O vacancy near the SiO2/4H-SiC interface on the polar basal-plane faces, 3.1 Å into a-SiO2 from interface 1 (a-SiO2 on Si-face (0001) 4H-SiC), 2 Si neighbors by HSE06 (remark: one site in one model; a metastable level; this method missed its lab check) => transition level above valence band of amorphous SiO2 (+1/0) 2.41 eV, transition level below conduction band of amorphous SiO2 (+1/0) 5.07 eV
gas-phase reaction ZnH(SH) → Zn + H2S by ωB97M(2)//PBE0-D3(BJ) (remark: not checked against measurements) => activation enthalpy at 298 K (one step) 288.5 kJ/mol